First-principles data

LaThAs$_{2}$ (R$\bar{3}$m) (spin-orbit: if heavy) was studied in the Boltzmann equation for a metal (r2SCAN, scaled by Ziman's formula, with PBEsol's spin-orbit correction), where its ρ$_{ph}$(77 K) from Ziman's formula (r2SCAN, with any SOC correction) equals 3.26 μΩ-cm. zirconium dibromide (R$\bar{3}$m) (temperature: 600, bands: hse06, carriers: electrons, doping: 19) was studied in AMSET without the carriers' screening of phonons (r2SCAN's bands fitted to HSE06's, with spin-orbit coupling), where its AMSET-calculated electron mobility μ$_{e}$ at 600 K equals 116 cm² V⁻¹ s⁻¹, its AMSET electron mobility along the second-best axis at 600 K equals 113 cm² V⁻¹ s⁻¹, its relative contribution of polar optical phonons to electron scattering in the pure crystal at 600 K equals 47 %, its electron POP scattering rate at 600 K (undoped crystal) equals 10.0 per ps, its electron mobility at n = 10¹⁹ cm⁻³ and 600 K (AMSET) equals 50 cm² V⁻¹ s⁻¹ and its AMSET n-type conductivity at 600 K for n = 10¹⁹ cm⁻³ equals 80 S/cm. Within r2SCAN+rVV10, Na$_{2}$SnGeI$_{3}$Br$_{3}$ (R3) is found to have a volumetric mass density of 4.19 g/cc, an energy relative to the most stable decomposition products of 68 meV atom⁻¹ and a cohesive energy per atom of 2.81 eV per atom. Li$_{2}$BeSi$_{5}$ (P2$_{1}$2$_{1}$2$_{1}$) was studied in r²SCAN, where its volumetric mass density equals 2.05 g/cc, its energy relative to the most stable decomposition products equals 68 meV atom⁻¹ and its cohesive energy per atom equals 3.83 eV per atom. Within r²SCAN, ScAl$_{3}$N$_{4}$ (Pmn2$_{1}$) is found to have a V/N of 11.3 Å3/atom. Hf$_{2}$CN (I4$_{1}$/amd) was studied in r²SCAN, where its V/N equals 12.0 Å3/atom. Ti$_{6}$In$_{2}$N (I4/mmm) was studied in r²SCAN, where its V/N equals 16.1 Å3/atom. The (2 1 1) facet of RbAlTe$_{2}$ (I4/mcm) was studied in r2SCAN+rVV10, where its surface formation energy equals 0.35 J m⁻². Within harmonic phonons (r2SCAN+U, with PBEsol+U's Born charges), Th$_{2}$NpO$_{6}$ (P$\bar{3}$m1) is found to have a lowest q = 0 optical phonon wavenumber at the r2SCAN+U level (negative for an unstable mode) of 85 cm-1, a highest zone-centre mode frequency from r²SCAN+U, neglecting LO–TO splitting of 560 cm-1, a wavenumber of the softest cell-doubling mode from r²SCAN+U (negative when imaginary) of 53 cm-1, a largest imaginary phonon frequency (r2SCAN+U, reported as negative, 0 if none) of 0 cm-1, an upper limit of the r²SCAN+U phonon spectrum of 596 cm-1 and an average vibrational frequency from r2SCAN with a Hubbard U correction of 298 cm-1. rock-salt scandium mononitride (Fm$\bar{3}$m) (temperature: 300, bands: hse06, carriers: holes, doping: 19) was studied in phonons at Γ and the response to a field (r2SCAN), where its static dielectric constant ε$_{s}$ (AMSET input) equals 50.0 and its effective polar-mode energy E$_{po}$ equals 81 meV. Within r2SCAN+U, of the electrons alone, at long wavelengths, V$_{4}$W$_{5}$O$_{25}$ (I$\bar{4}$) is found to have a birefringence δ of 0.007 and a RI of 2.342. Within r2SCAN+rVV10, Cd$_{2}$GeTe$_{4}$ (I$\bar{4}$) is found to have a calculated smallest valence-to-conduction band separation at the same k-point of 0.90 eV.